With r2SCAN+rVV10, we obtain for Ge2STe2 (space group Cmc21) a field gradient Vzz (S) of -5.13 ×10²¹ V/m², a field gradient's asymmetry (S) of 0.55, a quadrupole coupling size (S) of 8.61 MHz and a highest NQR line (S) of 4.51 MHz.

Calculations on Al6Ru5Zn (space group Immm) with r2SCAN meta-GGA yield a field gradient Vzz (Zn) of 3.65 ×10²¹ V/m², a field gradient's asymmetry (Zn) of 0.84, a quadrupole coupling size (Zn) of 10.8 MHz and a highest NQR line (Zn) of 2.92 MHz.

With r2SCAN+rVV10, we obtain for Br2CeO (space group P21/m) a field gradient Vzz (Ce) of -18.2 ×10²¹ V/m², a field gradient's asymmetry (Ce) of 0.77, a field gradient Vzz (O) of -0.66 ×10²¹ V/m², a field gradient's asymmetry (O) of 0.31, a quadrupole coupling size (O) of 0.408 MHz and a highest NQR line (O) of 0.120 MHz.

Calculations on Ga3Sr3Zn (space group C2/m) with r2SCAN meta-GGA yield a field gradient Vzz (Zn) of 4.81 ×10²¹ V/m², a field gradient's asymmetry (Zn) of 0.08, a quadrupole coupling size (Zn) of 14.2 MHz and a highest NQR line (Zn) of 4.25 MHz.